Computed values

formula, space group, system, observed, theory, remark, result
NbVFe2, P4/mmm, "neutral V vacancy, 32-atom cell, from the pure elements", -, PBEsol, doubtful: it relaxed to a cell whose proportions differ from the given one's by over 8%, formation energy 3.54 eV
BaRuZnP, -, "(100) film, about 8 Å thick (on the ordered crystal's own axes), with Fe for the outermost Ru", -, PBEsol, -, WF 2.71 eV
RbGaP, C2/m, "(010) surface, 7.9 Å film", -, rMS-RPBEl, -, EA 1.30 eV
W3Ta3S6SbTe5, Cm, pair arrangement: intermediate, -, PET-OMat-S (machine-learned potential), doubtful: it includes the strain energy of another functional's geometry, E(pair) − E(isolated defects) -0.353 eV
MnBr2 (manganese dibromide), P6_3mc, -, "MnBr2 (CdI2 type, P-3m1): ordered moment 5 μB (for Mn)", LDA, -, "largest on-site spin moment 4.276 Bohr magnetons; magnetocrystalline anisotropy energy (MAE, easy axis positive) 0.018 meV atom⁻¹; magnetocrystalline anisotropy energy density (positive for an easy axis) 0.110 MJ/m³; mL (most magnetic element) 0.018 Bohr magnetons"
La2Ca3, R-3m, "(11-20) surface plane, film thickness 3.7 Å", -, HISS, -, computed band gap 0.00 eV
HgCdMg2Te4, P3m1, "(11-20) surface plane, film thickness 11.4 Å", -, HISS, -, EA 3.62 eV
Ta2SrBa3O9, P-3m1, "Cs substitutional on Ba (12-fold site), 11.1% Cs substitution", -, HSE06, "doubtful: the k-mesh, or the interpolation on it, may be too coarse", computed largest spacing between adjacent energy levels near the Fermi level 4.419 eV; computed energy gap between occupied and unoccupied states 0.032 eV
tetragonal strontium molybdate(VI), -, "Rb substitutional on Sr, substituted fraction x = 1/4", -, PBEsol, doubtful: it relaxed to a cell whose proportions differ from the given one's by over 8%, computed largest spacing between adjacent energy levels near the Fermi level 3.739 eV; computed energy gap between occupied and unoccupied states 0.000 eV
ThRb2Cl2I4, C2/m, "neutral vacant Cl site, 36-atom supercell, elemental reference states", -, r2SCAN+rVV10, doubtful: it includes the strain energy of another functional's geometry, formation energy 4.62 eV
Ga2In3Ba3, P6_3/mmc, "neutral vacant In site, 32-atom simulation cell", -, PBEsol, -, electronic DOS in a window of about ±0.4 eV centered on the Fermi energy 0.574 states/eV per atom
TiZr2GeO8, C222, "neutral vacant Zr site, 48-atom simulation cell", -, r²SCAN, -, M_tot per cell 4 Bohr magnetons; largest on-site spin moment 0.545 Bohr magnetons
AuNi2Se3, P-3m1, "In substitutional on Au, substituted fraction x = 1/6", -, PBEsol, -, ΔE_sub -1.22 eV
Mn4GeS8, F-43m, "(001) surface, 4.6 Å film", -, LDA, -, magnetic moment per atom 1.16 Bohr magnetons per atom
Nb4GeSe8, P-1, "neutral vacant Nb site (site 1 of 2), 26-atom supercell, elemental reference states", -, r2SCAN+rVV10, -, formation energy 3.42 eV
Ni2Ti2HfSi3, Pm, "neutral vacant Ni site (3-fold site), 32-atom supercell, elemental reference states", -, PBEsol, -, formation energy 1.23 eV